Computed values

The band of the C-C stretch of CH bonded to two C and Hf (mixed with the bend of CH bonded to two C and Hf; the highest in wavenumber of 3 such; 2 modes per cell) at the reacting site after the step O-H* + Hf(MeCp)2Me(OMe) → O-Hf(MeCp)2(OMe)* + CH4 on low-cristobalite SiO2(101) (single-silanol coverage: 4.9 nm⁻²) (1.6 nm² cell) was studied in r2SCAN+rVV10 (remark: not checked against measurements; the product may have lower forms), where its IR band intensity per simulation cell (electric field along the surface normal) equals 1.5 km/mol.
The band of the rock of GeH3 bonded to Ge (2 modes per cell) at the reacting site after the step GeH4(g) → GeH3* + H* (at neighbouring atoms of two dimers in one row (bare Si and bare Ge)) on clean Si(001)-2×1 (2.4 nm² cell) was studied in r2SCAN+rVV10 (remark: not checked against measurements; this method's intensities are noisy on Si and Ge, and weak ones by twofold or more; the product may have lower forms), where its IR band intensity per simulation cell (electric field along the surface normal) equals 0.9 km/mol.